Crystal  Symmetry  System  Theory  Remark  Substitution energy [eV]
hexagonal mercury monoxide  -  substitutional arsenic on the mercury site (As_{Hg}), site fraction 1/12  rVV10  -  -0.90
Mg2NbRh4In  P4/mmm  substitutional germanium on the indium site (Ge_{In}), site fraction 1/4  r2SCAN+SOC  doubtful: it includes the strain energy of another functional's geometry  0.19